Computed values

compound; space group; case; functional; work function φ [eV]
Zr3Ta2C5; C2/m; (100) surface, 9.3 Å film; PBEsol; 4.58
Ta2VFe(110); Fm-3m; 10.8 Å film; PBEsol; 4.69